Simulation summary

With DFT-LDA, we obtain for FeCrSrP2 (space group I-4m2) (remark: doubtful: it relaxed to a cell whose proportions differ from the given one's by over 8%) a volume of 16.0 Å³ per atom. With DFT (r2SCAN), we obtain for ordered CuScSeTe0.5S0.5 (space group P1) a formation energy of -1.16 eV per atom. Calculations on AgBGeS4 (space group I-4) with DFT (PBEsol) yield a lattice constant a of 5.535 Å, a lattice constant c of 8.857 Å, a density of 3.912 g/cm³ and a mean distance to the nearest neighbour of 2.050 Å. With DFT (PBEsol), we obtain for GaFeMnV (space group P-43m) a bulk modulus of 233 GPa.